DFT results

formula	symmetry	method	remark	formation energy [eV per atom]	experiment
Al2 As1 Ga1 In1 P1 Sb2	P1	GGA-PBEsol	-	-0.19	-
As1 Au1 Sr2	Fm-3m	vdW-DF3-opt1	-	-1.05	-
Li3 Na1 Se4 Zr1	P-43m	PET-OMat-S+D3(BJ) (machine-learned potential)	-	-1.19	-
TaRuNiCu	I-4m2	GGA-PBEsol	-	-0.16	-
Al1 Sn3 Sr1	I4mm	PET-OMAD-S (machine-learned potential)	doubtful: this method may have relaxed the cell to another structure than the given one	-0.29	-
Cr1 Ru4 Ta3	Im-3m	PET-OMat-S (machine-learned potential)	-	-0.20	-
Hf4 In6 Mg1 Zn1	C2/m	optPBE-vdW	-	-0.13	-
Ga1 Tl2 Zr1	I4/mmm	HSE	-	-0.10	-
HfTiAu2	P4mm	RPA@r2SCAN	-	-0.48	-
Cu3 O4 Zn1	Pm-3m	r2SCAN+D3(BJ)	-	-0.82	-
germanium dioxide	I41/amd	HSE	doubtful: it includes the strain energy of another functional's geometry	-1.63	GeO2 (phase not stated): formation enthalpy = -538 kJ/mol (298 K)
Al3 As1 In4 P6	Cm	PET-MAD-S 1.6 (machine-learned potential)	-	-0.51	-